compound & space group & case & theory & remark & γ_surf [J/m^2] \\
\hline
ZnGaAlGeP4 & I-4 & (110) surface & r²SCAN+rVV10 & may be polar & 1.13 \\
orthorhombic Ti3GaN(011) & Cmcm, no. 63 & - & DFT (r2SCAN) & - & 2.15 \\
BaLu2S4 & Pnma & (111) surface & r²SCAN+rVV10 & - & 1.01 \\
tetragonal Ho2InGe2(100) & P4/mbm, no. 127 & - & DFT (r2SCAN) & - & 0.84 \\
cotunnite-type SnCl2(015) & Pnma, no. 62 & - & r²SCAN+rVV10 & - & 0.23 \\
trigonal ScHfN2(10-11) & P-3m1, no. 164 & - & DFT (r2SCAN) & - & 1.88 \\
triclinic MnFe4Ga(01-1) & P-1, no. 2 & - & DFT (r2SCAN) & - & 1.91 \\
Ag8PbMg16CdGa6S32 & P222 & (110) surface & DFT (r2SCAN) & may be polar & 0.58 \\
rhombohedral Sb7Te(0001) & R3m, no. 160 & - & r²SCAN+D4 & - & 0.25 \\
trigonal Pb6Zr15N10(0001) & P-3m1, no. 164 & - & DFT (r2SCAN) & - & 0.09 \\
orthorhombic GaTeI(010) & Pnnm, no. 58 & - & r²SCAN+D4 & - & 0.09 \\
AgPd7O12 & P2/m & (001) surface & r²SCAN+U & may be polar & 1.01 \\